aniline adsorbed on zinc-blende ZnS(110), with one H2S for each top Zn, a third of them split into SH and H, coverage 0.82 per nm², intact
functional: r2SCAN+rVV10
remark: at best metastable, as a reacted form is lower in r2SCAN+rVV10
shortest N-H···S hydrogen bond length, from adsorbate H to acceptor S: 2.66 Å
maximum adsorption-induced C–N bond length change: -0.012 Å

HCOOH on a free-standing WS₂ monolayer, coverage 0.72 per nm², intact
functional: r2SCAN+rVV10
shortest O-H···S hydrogen bond length, from adsorbate H to acceptor S: 2.49 Å
maximum adsorption-induced O–H bond length change: 0.005 Å
maximum adsorption-induced C–O bond length change: -0.005 Å
maximum adsorption-induced C–H bond length change: 0.001 Å

HfCp(NMe2)3 adsorbed on hydroxylated β-Ga2O3(010), with 5.8 terminal OH and 5.8 bridging OH per nm², coverage 0.73 per nm², intact
functional: r2SCAN+rVV10
remark: at best metastable, as a reacted form is lower in r2SCAN+rVV10
minimum H-bond length, surface O-H···N (H···acceptor distance): 1.74 Å
maximum adsorption-induced Hf–N bond length change: 0.053 Å
maximum adsorption-induced Hf–C bond length change: -0.038 Å
maximum adsorption-induced C–N bond length change: 0.013 Å

CHF₃ adsorbed on Si₀.₅Ge₀.₅(100) terminated by OH at every dimer Si and H at every dimer Ge, on alternating sides of the row, coverage 0.82 per nm², intact
functional: r2SCAN+rVV10
remark: one random arrangement of the alloy
minimum H-bond length, surface O-H···F (H···acceptor distance): 2.16 Å
maximum adsorption-induced C–F bond length change: 0.012 Å
maximum adsorption-induced C–H bond length change: -0.004 Å